Computed values

| Compound | Space group | Case | Functional | Remark | Defect formation enthalpy ΔH_f [eV] |
|---|---|---|---|---|---|
| In₃Al₃PAs₅ | R3 | neutral antisite P on the Al sublattice (site 2 of 3), pure-element reservoirs, 24-atom supercell | N12 | doubtful: it includes the strain energy of another functional's geometry | 2.28 |
| LaSc2NO2 | P-3m1 | neutral C interstitial, 54-atom cell, from the pure elements | r2SCAN meta-GGA | - | 3.86 |
| Y5Ru2Au | Fmmm | neutral Ru vacancy (site 1 of 2), 32-atom cell, from the pure elements | SevenNet-0 (machine-learned potential) | - | 0.85 |
| ordered Cd₀.₂₅Zn₀.₇₅O | P2₁ | neutral Cd vacancy, pure-element reservoirs, 32-atom supercell | SevenNet-0 (machine-learned potential) | - | 3.84 |
| Hf3ZrTiN5 | R3m | neutral Zr vacancy, 40-atom cell, from the pure elements | PET-OMat-S (machine-learned potential) | - | 2.23 |
| ordered Zr₁.₂₅Ti₀.₇₅N | Pmm2 | neutral antisite Ti on the Zr sublattice (site 3 of 4), pure-element reservoirs, 36-atom supercell | DFT (PBEsol) | - | -0.14 |
| Ga₂AlNP₂ | Cm | neutral antisite Ga on the Al sublattice (next to 1 N), pure-element reservoirs, 36-atom supercell | r2SCAN-L | doubtful: it includes the strain energy of another functional's geometry | 0.52 |
| K2As3 | Fmmm | neutral As vacancy (site 1 of 2), 30-atom cell, K-rich | r2SCAN meta-GGA | - | 0.28 |
| Li₂FeBr₄ | Cmmm | neutral Li vacancy, pure-element reservoirs, 28-atom supercell | r2SCAN meta-GGA | - | 2.58 |
| Hf4TaSe10 | C2/m | neutral H interstitial, 30-atom cell, from the pure elements | MACE-MPA-0 (machine-learned potential) | doubtful: it includes the strain energy of another functional's geometry | 0.83 |
| PtAgBi2O6 | R3 | neutral Ag-on-Bi antisite (site 2 of 2), 30-atom cell, from the pure elements | HSE06 hybrid DFT | doubtful: it includes the strain energy of another functional's geometry | 2.91 |
| MgZr₃Rh₄ | R-3m | neutral Mg vacancy, pure-element reservoirs, 32-atom supercell | PET-OMAD-S (machine-learned potential) | - | 2.10 |